Computed values

| crystal | case | functional | remark | result |
|---|---|---|---|---|
| clean (001) surface of silicon with 2×1 periodicity | reaction PH3(g) → PH2* + H* (dissociative adsorption) at neighbouring atoms of two dimers in one row (bare Ge and bare Ge), surface supercell of 2.36 nm² | r²SCAN+rVV10 | this method missed its lab check on barriers; a higher saddle may lie on the way; the adsorbed state is at another site; the path was followed in a higher electronic state | forward reaction barrier from the adsorbed state 1.05 eV |
| otherwise clean GaN(10-10) surface | reaction CH3* + H* → CH4(g) (recombinative desorption) at two top atoms that surface each other across a trough (Ga-CH3 and N-H), surface supercell of 1.32 nm² | RPBE//r²SCAN+rVV10 | r2SCAN+rVV10 missed its lab check on barriers | activation energy barrier (Ea) 1.51 eV; Eb,rev referenced to the adsorbed products 0.82 eV |
| amorphous SiO2 film surface with an areal OH density of 4.1/nm² | reaction AsH3 → AsH2* + H* (with the H going to the surface's O, opening one of the surface's Si-O bonds), supercell area of 1.45 nm² | HSE06-D3(BJ)//r²SCAN+rVV10 | r2SCAN+rVV10 missed its lab check on barriers; one patch of a glass that a learned potential made; the slab has a lower form | transition-state energy relative to the adsorbed state 2.24 eV; ΔETS (vs. separated reactants) 1.71 eV |
| Si(110) surface covered with adsorbed hydrogen | reaction GaCl3(g) + H* → GaCl2* + HCl(g) (exchange with a surface group; the two bonds swap partners) at a surface Si atom, surface supercell of 1.25 nm² | rev-vdW-DF2//r²SCAN+rVV10 | not checked against measurements; a higher saddle may lie on the way; other bonds change too | forward reaction barrier from the adsorbed state 1.36 eV; relative energy of the transition state (zero = separated reactants) 0.82 eV; Eb,rev referenced to the adsorbed products 0.83 eV; ΔE‡_overall, largest rise from any state to a subsequent one, desorption step included 1.36 eV |